Q: What does r2SCAN+rVV10 give for CaLaY2Se4 (space group P2/m)?
A: The ρλ figure of merit along the worst transport axis is 19.2 ×10⁻¹⁶ Ω m².

Q: What does r2SCAN+rVV10 give for C6H5AgN2O2S (space group P212121)?
A: The principal component of the electric field gradient at the silver site is 11.2 ×10²¹ V/m², the Ag quadrupolar asymmetry parameter ηQ is 0.91, the principal component of the electric field gradient at the sulfur site is -19.8 ×10²¹ V/m², the S quadrupolar asymmetry parameter ηQ is 0.92, the size of the S NMR quadrupolar coupling CQ is 33.2 MHz and the frequency of the uppermost S NQR line is 18.8 MHz.

Q: What does r²SCAN give for BaIrInSn (space group R3m)?
A: The shortest Ir–Sn bond length is 2.72 Å, the shortest Ir–In bond length is 2.82 Å and the shortest Ba–Ir bond length is 3.32 Å.

Q: What does r2SCAN+rVV10 give for Ba6P2TeBr3 (space group C2/m)?
A: The formation enthalpy is -1.91 eV per atom.

Task: estimate the r2SCAN+rVV10 result for C7H14INaO6 (space group C2221).
Answer: number of electrons in occupied 1s states per H atom 0.6, centroid of the occupied H 1s PDOS (E_VBM = 0) -5.47 eV, number of electrons in occupied 2p states per C atom 2.6, centroid of the occupied C 2p PDOS (E_VBM = 0) -5.50 eV, number of electrons in occupied 2p states per O atom 4.7 and centroid of the occupied O 2p PDOS (E_VBM = 0) -3.86 eV

Task: estimate the r²SCAN result for Ca3Zn3In8 (space group Immm).
Answer: spectral width of the indefinite-permittivity range 0.00 eV and average imaginary part of the interband relative permittivity (800–2500 nm) 56

Q: What does r²SCAN give for Sr2Rh5Zn5 (space group Pmmm)?
A: The shear modulus G is 52.7 GPa, the elastic modulus (E) is 137 GPa, the Poisson's ratio is 0.30, the D_calc is 8.09 g/cc, the bulk modulus under hydrostatic loading is 114 GPa and the universal anisotropy is 0.20.

Q: What does r2SCAN shifted to the HSE06 gap give for Ba2Mg2B2TeO10 (space group Cmce)?
A: The direct absorption edge (α = 1 μm⁻¹) is 5.55 eV, the calculated energy difference ΔE (absorption onset minus band gap) is 0.41 eV, the direct absorption edge (α = 10 μm⁻¹) is 6.12 eV, the coefficient of direct absorption for 589 nm light is 0.00 per μm and the ideal solar cell efficiency η (thickness L = 0.5 μm, direct absorption) is 0.0 %.